Simulation summary

formula, space group, case, expt., theory, theoretical widest gap near the Fermi level [eV], theoretical gap between filled and empty levels [eV]
AlN, F-43m, "Na substituting for Al, 1 in 27", "undoped AlN (zincblende, F-43m): band gap 5.34 eV", r2SCAN+rVV10, 2.779, 0.000